First-principles data

Calculations on Al2In4P3Sb3 in No. 156 (ε_[0001] = +0.75%, uniaxial) with MACE-MPA-0 (machine-learned potential) yield a ΔE vs. the undeformed cell of 0.372 meV per atom and a uniaxial tensile stress (negative in compression) of 0.549 GPa.